* MgO (space group Fm-3m), Be migration by the interstitial mechanism, path: the lowest for long-range travel, charge +2: r2SCAN (remark: not checked against measurements) energy barrier to migration with the cell volume changed hydrostatically by -1.5% 2.355 eV, energy barrier to migration with the cell volume changed hydrostatically by +1.5% 2.204 eV, activation energy for migration in the most favorable orientation, (001) biaxial strain of -2% 2.214 eV, activation energy for migration in the most favorable orientation, (001) biaxial strain of +2% 1.809 eV, diffusion barrier for the most favourable orientation under uniaxial [110] loading, strain -1% 2.268 eV, diffusion barrier for the most favourable orientation under uniaxial [110] loading, strain +1% 2.090 eV
* amorphous In-Ga-Zn-O (In:Ga:Zn = 2:1:2), O atom (bonded to 2 In and 1 Zn; 2.98 Å from the defect) at an O vacancy holding one H (charge -1; as H on metal; the missing O was bonded to 3 In and 1 Zn; nearest metals In at 1.8 Å, In at 2.2 Å, Zn at 2.2 Å, In at 2.3 Å and Zn at 3.7 Å): HSE06 on r²SCAN geometries (remark: such values missed their lab check; a learned potential made the glass; it may ionize in a larger cell; metals trap two of the electrons, and in HSE06 such forms are almost never as stable as charge +1) ¹⁷O quadrupole coupling constant (C_Q) 4.38 MHz